First-principles data

[PBE+D3(BJ)] NbMo2TaS8 in P-6m2, at 4 GPa: average volume per atom = 17 Å³/atom
[PBEsol] rhombohedral KNaO6Ta2 in R3, No. 146, P = 2 GPa: length of lattice vector a = 5.584 angstrom, lattice parameter c = 13.70 angstrom, D_calc = 7.002 g/cm^3, average nearest-neighbor distance ⟨d_NN⟩ = 2.114 angstrom, average K-site bond length (3 nearest neighbors) = 2.691 angstrom
[PET-OMAD-S+D3(BJ) (machine-learned potential)] orthorhombic OSn in Pmn21, No. 31, +2% [001] uniaxial strain (remark: doubtful: it relaxed to a cell whose proportions differ from the given one's by over 8%): strain energy = 0.658 meV atom⁻¹, tension-positive uniaxial stress = 0.588 GPa
[rev-vdW-DF2] Ge2SSe, two-dimensional (2D) nanosheet, uniaxial strain of +2% parallel to the shortest primitive vector: electron affinity χ = 3.6 eV
[PBEsol] monoclinic O2Zr in C2/m, No. 12, at the lattice parameters of TiO2 (remark: doubtful: a control may not isolate what it is meant to, or may not be quite as described): direction-averaged hole mass m_h (harmonic mean) = 3.478 mₑ
[PBEsol] rhombohedral AlBiO3 in R3m, No. 160, +1.5% biaxial strain parallel to (0001): direction-averaged hole mass m_h (harmonic mean) = 1.380 mₑ, strain energy = 5.246 meV atom⁻¹, mean in-plane normal stress in the tension-positive convention = 5.312 GPa
[HSE06@PBE] trigonal Ga4S3Se in P3m1, No. 156, +1.5% biaxial strain in (0001), no Poisson relaxation: calculated smallest direct gap = 1.901 eV
[r2SCAN] orthorhombic NbO4Ta in Pmmm, No. 47, +1.2% [010] uniaxial strain: average volume per atom = 12 Å³/atom
[MACE-MPA-0 (machine-learned potential)] tetragonal AgCuH2O2 in P-4m2, No. 115: average volume per atom = 10 Å³/atom
[LDA] WMo3Te8 in Pmm2 (remark: doubtful): electron effective mass = 0.48 mₑ
[PBE+D3(BJ)] trigonal AsHgIZn in P3m1, No. 156: wavenumber of the lowest-lying optical phonon at the Brillouin zone centre (negative if imaginary) = 16.78 cm^-1
[PET-OMat-S (machine-learned potential)] rhombohedral C2TiVW in R3m, No. 160: formation enthalpy = -0.5 eV atom⁻¹
[PBE] tetragonal CuIr in P4/mmm, No. 123: density of states within about 0.2 eV of the Fermi energy = 1.482 states/eV per atom, average v_F = 3.519 10⁵ m/s
[PBEsol] tetragonal AlN2Y in P4/mmm, No. 123: formation enthalpy = -1.2 eV atom⁻¹
[SevenNet-0 (machine-learned potential)] rhombohedral BiLa2O6Ti in R3, No. 146: incompressibility = 65 GPa
[PBE+D3(BJ)] trigonal Se in P3221, -1.5% uniaxial strain along [11-20]: electron effective mass = 0.09 mₑ